Compound  System  Theory  Remark  Energy of molecular adsorption, with negative values meaning bound [eV]
(101)-oriented α-cristobalite SiO2 with surface Si–H species at an areal density of 4.9 nm⁻²  tricarbonyl(trimethylenemethane)ruthenium adsorbed, supercell area of 1.63 nm²  ωB97M-V//r²SCAN+rVV10  not checked against measurements  -0.47